Crystal  Space group  Theory  Result
BiBO3  R3m  r²SCAN+D4  ΔE vs. competing phases 46 meV/atom
MgZr₂Tl  P4/mmm  r²SCAN  ΔE vs. competing phases 10 meV/atom
LiGaSi₂N₄  Pmn2₁  HSE  ΔE vs. competing phases 43 meV/atom
TlAgF₆  P-1  r²SCAN  ΔE vs. competing phases 36 meV/atom
NaB₂F₇  Pc  r²SCAN  ΔE vs. competing phases 3 meV/atom
K₅Mn₆Sb₄As₂  I4/mmm  GGA-PBE  ΔE vs. competing phases 71 meV/atom; electronic density of states at the Fermi level N(E_F) 0.16 per eV per atom
NaLi2AlH6  P-3  r²SCAN  ΔE vs. competing phases 14 meV/atom
cesium copper trichloride  P-1  r²SCAN+rVV10  ΔE vs. competing phases 98 meV/atom
ZnBe2O3  Cmc21  r²SCANh  ΔE vs. competing phases 21 meV/atom
La₂MgSb₄  P-4m2  r²SCAN+rVV10  ΔE vs. competing phases 30 meV/atom; electronic density of states at the Fermi level N(E_F) 0.22 per eV per atom
FeRuF₆  R-3  r²SCAN+rVV10  ΔE vs. competing phases 14 meV/atom
tungsten oxytrichloride  P-1  r²SCAN+rVV10  ΔE vs. competing phases 9 meV/atom
CoFe2CrO6  R3  r²SCAN+U  ΔE vs. competing phases 52 meV/atom
RbK₂As₇  P-1  r²SCAN+rVV10  ΔE vs. competing phases 8 meV/atom
potassium aluminate  P2₁2₁2₁  r²SCAN  ΔE vs. competing phases -147 meV/atom
ThIrPd  I4/mmm  r²SCAN  ΔE vs. competing phases 12 meV/atom; electronic density of states at the Fermi level N(E_F) 0.33 per eV per atom